Cs2MgNiO4 (I-4, #82) was studied in r2SCAN+U, where its magnetization M equals 0.50 Bohr magnetons per atom.

ZnFe2RuO6 (R3, #146) was studied in r2SCAN meta-GGA, where its E_f equals -1.46 eV atom⁻¹.

Th2Mo3Si4 (P21/c, #14) was studied in r2SCAN meta-GGA, where its V/N equals 18.0 Å³/atom.

Ti3Rh2IrAs3 (P3m1) was studied in HSE06 hybrid DFT, where its calculated bandgap equals 1.69 eV.

Within HSE06 hybrid DFT, NaYZrS4 (Imma) is found to have a calculated bandgap of 2.14 eV.

Within r2SCAN meta-GGA, V2O2N (C2/m, #12) is found to have a V/N of 10.8 Å³/atom.

Na2Fe(CO3)2 (R-3, #148) was studied in r2SCAN meta-GGA, where its D_calc equals 3.18 g/cm3, its energy above the lowest-energy combination of other phases equals 36 meV per atom and its E_coh equals 5.23 eV atom⁻¹.

Within r2SCAN meta-GGA, TiW (Fd-3m, #227) is found to have a D_calc of 11.93 g/cm3, an E_coh of 6.34 eV atom⁻¹ and a DOS(E_F) of 1.38 per eV per atom.

Within r2SCAN meta-GGA, CaLu2HfO6 (Pc) is found to have an E_f of -3.71 eV atom⁻¹.

Cs2OsO4Br2 (P1, #1) was studied in r2SCAN+rVV10, where its E_f equals -1.43 eV atom⁻¹.

Within r2SCAN+rVV10, Rb3LuBr6 (R-3c, #167) is found to have a magnetization M of 0.00 Bohr magnetons per atom.

Cu2SnCl6 (R-3, #148) was studied in HSE06 hybrid DFT, where its E_f equals -0.85 eV atom⁻¹.